First-principles data

Ni<sub>4</sub>O<sub>5</sub>Zn (C2/m), (100) slab, 4.3 Å thin film by HSE06 (remark: not the ground state; doubtful) → electron affinity (EA) 6.18 eV